DFT results

Calculations on Co4SbAs3S4 (#1) with optB88-vdW+U (remark: doubtful: it includes the strain energy of another functional's geometry) yield an enthalpy of mixing ΔH_mix from the Pca21 end members CoAsS and CoSbS of 14.81 meV atom⁻¹.